Computed values

Q: What does DFT-HSE06 give for Lu3TaV7SiO24 (P1)?
A: The calculated band gap E<sub>g</sub> is 2.6 eV.

Q: What does PET-OMat, by classical dynamics give for SrDy<sub>3</sub>Si<sub>4</sub> (P2<sub>1</sub>/m, #11) (element: Si, temperature: 1200, vacancies: 2)?
A: The activation energy of silicon self-diffusion with 2% vacancies on the silicon sublattice from molecular dynamics with a universal machine-learning interatomic potential is 0.44 eV.

When MnAs (P63/mmc) is measured, the density is 6.18 g/cm³.
Q: What does DFT-r2SCAN give for zb-MnAs?
A: The ρ<sub>calc</sub> is 4.61 g cm⁻³, the formation energy ΔE<sub>cp</sub> relative to the most competing phases is 282 meV/atom, the energy of cohesion is 3.21 eV atom⁻¹ and the N(E<sub>F</sub>) is 0.35 per eV per atom.

Q: What does DFT-r2SCAN give for SrLaAl2O5F (Cmcm)?
A: The ΔE<sub>f</sub> is -3.5 eV atom⁻¹.

Q: What does r2SCAN+rVV10 give for ordered Sb<sub>2</sub>Se<sub>2.25</sub>S<sub>0.75</sub> (P-1, #2)?
A: The shear modulus is 14 GPa and the E is 35 GPa.

Q: What does DFT-r2SCAN give for YMnFeO4 (P21/c)?
A: The maximum on-site magnetic moment is 3.81 μB, the J<sub>s</sub> is 0.00 T and the energy gain of the FM state over the most stable alternative spin configuration is -216 meV per magnetic atom.

Task: estimate the DFT-HSE06 result for Si<sub>5</sub>C<sub>5</sub>H<sub>2</sub> (P3m1, #156).
Answer: calculated smallest direct gap 4.26 eV

Task: estimate the r2SCAN+rVV10 result for IrN3F3 (P212121).
Answer: total magnetic moment per atom 0.0 μ_B/atom